Calculated properties

free-standing (001) slab of monoclinic (P21/c) ZrO2 with 6 cation layers, 2 Nd_Zr and 1 V_O in a bare 2×1 cell of 54 Å², dopants in the first subsurface cation layer by PBEsol on r2SCAN+rVV10 geometries (remark: not checked against measurements; includes a lasting rearrangement of the host) → Nd substitution energy, hexagonal Nd2O3 consumed and monoclinic ZrO2 produced -0.264 eV per Nd, doping-induced shift of the dopant-side vacuum level relative to the far-side vacuum level -0.46 eV